optB88-vdW//rev-vdW-DF2 gives the decomposition of SiH3F* into SiH2F* and H* over Si/Ti-terminated TiSi2(131) in the C54 phase (lattice constants ordered a < b < c) (remark: the same calculation in rev-vdW-DF2 missed its lab check) an activation barrier from the adsorbed reactant of 0.12 eV and an energy of the transition state relative to the gas-phase reactant of -1.09 eV. scalar-relativistic PBE0 gives an isolated neutral He–Cs atom pair (lowest state found, E(AB) − E(A) − E(B)) (remark: not checked against measurements) an interaction energy (0.35 Å apart) of 667.4 eV, an interaction energy (0.4 Å apart) of 485.7 eV, an interaction energy (0.45 Å apart) of 365.7 eV, an interaction energy (0.5 Å apart) of 281.8 eV, an interaction energy (0.6 Å apart) of 173.1 eV and an interaction energy (0.7 Å apart) of 109.2 eV. r2SCAN+rVV10 gives layered hexagonal (held flat) AlN with Sc on 50% of the cation sites (clamped to the wurtzite phase's (0001) plane at 0% biaxial strain, one quasi-random Al24Sc24N48 cell) (remark: the same calculation in HSE06 missed its lab check) a calculated band gap (counting any defect levels) of 1.3 eV. DFT-PBEsol gives a single C adatom on Ti(0001) (remark: not checked against measurements; the program warned about an electronic state; one such structure, met by chance) an adsorption energy from the free atom, once it has entered or rearranged the surface of -9.751 eV. DFT-HSE06 predicts that a Si_i center in α-AlF3 (remark: this charge state isn't settled) has a distance from the Si atom to its nearest neighbour, F (charge +4) of 1.66 Å, a distance from the Si atom to its nearest neighbour, F (charge +2) of 2.07 Å, a distance from the Si atom to its nearest neighbour, F (charge 0) of 1.58 Å, a distance from the Si atom to its nearest neighbour, F (charge -1) of 1.63 Å and a distance from the Si atom to its nearest neighbour, F (charge -2) of 1.66 Å. PBE0-D3(BJ) gives the gas-phase reaction V(NHMe)4 → V(NHMe)3 + NHMe a V-N distance to the leaving ligand in the reactant of 1.850 Å, a total Wiberg-Mayer bond order to the leaving ligand of 0.98, a relaxed force constant of the bond that breaks of 329 N/m, a Bader charge on the leaving ligand in the reactant of -0.49 e and an electronic dissociation energy to unrelaxed fragments of 332 kJ/mol. DFT-PBEsol gives Rh(111)-supported Ir6 cluster (most stable horizontal arrangement) a shortest Ir-Ir distance within the cluster of 2.51 Å, a shortest distance to a surface Rh atom of 2.54 Å, a net Bader charge on the cluster of -0.37 e, a net Hirshfeld spin moment on the cluster of 0.0 μB and an adhesion energy against the free cluster frozen in this shape (positive if bound) of 17.14 eV. harmonic transition-state theory on r2SCAN+rVV10//rev-vdW-DF2 predicts that the reaction Sc(CH3)Cl2* → ScCl2* + CH3* on Al/Sc-terminated Al3Sc(111) (remark: the same calculation in rev-vdW-DF2 missed its lab check on barriers) has a log10 of the forward rate constant in s⁻¹ (200 °C) of 6.6, a log10 of the forward rate constant in s⁻¹ (300 °C) of 7.7, a log10 of the forward rate constant in s⁻¹ (400 °C) of 8.5 and a log10 of the backward rate constant in s⁻¹ (300 °C, per site at unit coverages) of 8.6. r2SCAN + T-matrix and Boltzmann transport predicts that a Ni_B center in zincblende BN (neutral defect with 3 unpaired electrons, concentration 1 × 10²⁰ cm⁻³) (remark: this method missed its lab check; leaves out scattering by the defect's spin or reorientation) has a reduction of the lattice thermal conductivity at 300 K of 56 % and an added thermal resistivity at 300 K of 1.5 m K/kW. BEEF-vdW on rescaled rev-vdW-DF2 geometries gives Ni/Si-terminated NiSi(111) with one Si atom 4.9 Å below the surface replaced by As (unit cell with b < a < c) (remark: the same calculation in rev-vdW-DF2 missed its lab check on pure metals) a substitution energy (As taken from gaseous AsH3 minus 3/2 H2, Si returned to solid Si) of -0.01 eV. rev-vdW-DF2 predicts that AlF3 on W(110) has a shortest bond from adsorbate Al to surface W of 2.73 Å, a shortest bond from adsorbate F to surface W of 2.22 Å and a longest Al-F bond length within the adsorbate of 1.78 Å. DFT-r2SCAN gives Pt2Si (I4/mmm) (in tension along [110], other stresses relaxed) a distance between the Pt-Pt neighbours that the load stretches most (at 0% tensile strain) of 2.788 Å, a distance between the Pt-Pt neighbours that the load stretches most (at 1% tensile strain) of 2.816 Å, a distance between the Pt-Pt neighbours that the load stretches most (at 1.75% tensile strain) of 2.837 Å and a distance between the Pt-Pt neighbours that the load stretches most (at 2.1% tensile strain) of 2.848 Å.